formula & space group & system & theory & remark & smallest-magnitude principal value of the ²⁹Si hyperfine tensor [MHz] & ²⁹Si hyperfine parameter A2 (principal values ordered by magnitude) [MHz] & ²⁹Si HF tensor principal value Aii (largest in magnitude) [MHz] \\
\hline
diamond cubic Si & #227 & Zn_{Si}, charge -1, spin 1/2, about Cs symmetry, nucleus: Si with 4 Si at 2.36 to 2.37 Å, 3.81 Å from the atom with the most spin, mean of 2 alike & DFT-HSE06 & the isotropic part lacks core polarization & -11.3 & -11.9 & -26.3 \\
beta-Si3N4 & P63/m & Zr on Si's site, charge -1, spin 1/2, about Cs symmetry, nucleus: Si with 4 N at 1.73 to 1.74 Å, 4.59 Å from the atom with the most spin & DFT-HSE06 & the isotropic part lacks core polarization & -47.2 & -47.4 & -55.8 \\